First-principles data

* diamond-cubic germanium, arsenic–vacancy pair, at the measured lattice, charge 0, spin 1/2, about Cs symmetry, nucleus: Ge with 4 Ge at 2.45 to 2.46 Å, 4.18 Å from the atom with the most spin: HSE06 (remark: probably depends on the cell's size; sensitive to the k-mesh; rough, as it's sensitive to the k-mesh; the isotropic part lacks core polarization) a_iso(⁷³Ge) -6.46 MHz, uniaxial part (A∥ − A_iso)/2 of the Ge-73 hyperfine tensor -2.07 MHz